Computed values

a-SiO₂ with OH coverage of 4.1 nm⁻², C atom (in a molecule with no bond to the surface; bonded to 3 H and C; one of 3 alike) of intact adsorbed dicobalt hexacarbonyl tert-butylacetylene, adsorption density 0.69 nm⁻²
functional: r2SCAN ΔSCF on r2SCAN+rVV10 geometries
remark: not checked against measurements; one small patch, and a learned potential made the glass; the surface is metastable, as it has a lower form
core-level C 1s binding-energy shift (relative to C bonded to 3 H and C in gaseous CCTBA): -1.20 eV
initial-state part of the C 1s shift (relative to C bonded to 3 H and C in gaseous CCTBA): -0.35 eV
final-state (screening) part of the C 1s shift (relative to C bonded to 3 H and C in gaseous CCTBA): -0.85 eV

α-Al₂O₃ (0001) (hydroxylated, bridging OH: 15.3 nm⁻²), C atom (bonded to 3 H and C; one of 4 alike) of intact adsorbed Hf(OEt)4, adsorption density 0.73 nm⁻²
functional: HSE06 ΔSCF on r2SCAN+rVV10 geometries
remark: not checked against measurements
core-level C 1s binding-energy shift (relative to C bonded to 3 H and C in gaseous Hf(OEt)4): -0.83 eV

ruthenium (0001) bearing a complete H adlayer in the fcc positions, C atom (in C6H19N2Si, which has no bond to the surface; bonded to 3 H and Si; C-Si 1.84 Å) of reacted SiMe2(NMe2)2 (turned into C6H19N2Si (with H from the slab, with no bond to the surface)), adsorption density 0.99 nm⁻²
functional: PBEsol ΔSCF on r2SCAN+rVV10 geometries
remark: not checked against measurements; other products may be lower; the hole is probably overscreened in this small cell; a charge-transfer final state, so the main line may lie higher
core-level C 1s binding-energy shift (relative to C bonded to 3 H and Si in gaseous SiMe2(NMe2)2, after adding the adsorbate-free surface's work function): 0.94 eV

O-covered Mo(110) (0.50 ML, threefold sites, 2×1), C atom (bonded to 3 H and N; one of 4 alike) of intact adsorbed SiMe2(NMe2)2, adsorption density 0.89 nm⁻²
functional: r2SCAN ΔSCF on r2SCAN+rVV10 geometries
remark: not checked against measurements
core-level C 1s binding-energy shift (relative to C bonded to 3 H and N in gaseous SiMe2(NMe2)2, after adding the adsorbate-free surface's work function): -0.58 eV
initial-state part of the C 1s shift (relative to C bonded to 3 H and N in gaseous SiMe2(NMe2)2, after adding the adsorbate-free surface's work function): 1.55 eV
final-state (screening) part of the C 1s shift (relative to C bonded to 3 H and N in gaseous SiMe2(NMe2)2, after adding the adsorbate-free surface's work function): -2.13 eV